Task: estimate the r2SCAN result for an O atom (bonded to 2 In, 1 Ga and 1 Zn; 2.77 Å from the defect) at an O vacancy holding two H (charge +2; as one H on metal and a hydroxyl; the missing O was bonded to 1 In and 3 Zn; nearest metals Zn at 1.9 Å, In at 1.9 Å, Zn at 2.0 Å, Zn at 3.1 Å and Zn at 3.2 Å) in a-InGaZnO₄ (low density, 4.75 g/cc) (remark: not checked against measurements; a learned potential made the glass; without the cell's charged background, about 0.2 eV higher per unit of positive charge; with the core hole its sign may differ).
Answer: initial-state O 1s binding energy relative to the average for oxygen in the defect-free film 0.33 eV and initial-state ΔBE(O 1s) vs. the same atom without the defect -0.01 eV